Simulation summary

PBEsol on r²SCAN+rVV10 geometries gives a free-standing (-111) slab of monoclinic (P21/c) Hf₀.₅Zr₀.₅O₂ with 6 cation layers (Hf and Zr in alternate planes, with 2 H2O taken up on each face, doped with 1 Si for Hf per 44 Å² cell, dopants in the outermost cation layer at the face with the higher vacuum level before doping) (remark: not checked against measurements; includes a lasting rearrangement of the host) an energy of solution of silicon from α-cristobalite, releasing monoclinic HfO₂ of 0.642 eV per Si.